PBE+D3(BJ) run on MgCdZnS2O (Cmc21, #36) finished: hole mass (harmonic mean over directions) = 0.659 m_e, energy of mixing from MgCdZnO3 and MgCdZnS3 in the Cmc21 structure = -14.52 meV/atom
r2SCAN run on MgZn5S2Se3Te (Pm, #6) finished: hole mass (harmonic mean over directions) = 0.376 m_e, energy of mixing from Zn6S2Se3Te and Mg6S2Se3Te in the Pm structure = 16.61 meV/atom
PBEsol run on Si2GeO6 (C222, #21) (remark: doubtful) finished: hole mass (harmonic mean over directions) = 3.014 m_e
r2SCAN run on Cd2Ag2AsPO8 (Amm2, #38) finished: hole mass (harmonic mean over directions) = 1.998 m_e
rev-vdW-DF2 run on InOBr (Pmmn), sheet, 1 layer finished: hole mass (harmonic mean over directions) = 1.323 m_e
PBE run on Cd4Te3S (P-43m) finished: hole mass (harmonic mean over directions) = 0.145 m_e, shear modulus (Hill average) = 13.57 GPa, Young's modulus (Hill average) = 36.47 GPa, energy of mixing from CdTe and CdS in the F-43m structure = 26.12 meV/atom, Poisson's ratio (Hill average) = 0.344, longitudinal speed of sound in a polycrystal = 3.260 km/s
RPBE run on MgZnAl4O8 (F-43m, #216) (remark: doubtful) finished: hole mass (harmonic mean over directions) = 1.081 m_e
PBEsol run on Al6As3PSb2 (C2, #5) finished: hole mass (harmonic mean over directions) = 0.223 m_e, shear modulus (Hill average) = 35.57 GPa, Young's modulus (Hill average) = 90.64 GPa, highest zone-centre vibration of the computed cell = 392.9 cm⁻¹, energy of mixing from Al3As2Sb and Al3P2Sb in the I-4m2 structure = 1.300 meV/atom, Poisson's ratio (Hill average) = 0.274
r2SCAN+D4 run on 4H-cadmium(II) iodide, 2D sheet, 1 layer finished: hole mass (harmonic mean over directions) = 0.762 m_e
LDA run on In9Al2GaN12 (P31m, #157) (remark: doubtful: the gap is so narrow that the bands may be inverted) finished: hole mass (harmonic mean over directions) = 0.123 m_e
optB88-vdW run on WS2 (P63/mmc), sheet, 2 layers finished: hole mass (harmonic mean over directions) = 0.971 m_e
SCAN run on YAl3P3N (Cm, #8) finished: hole mass (harmonic mean over directions) = 0.504 m_e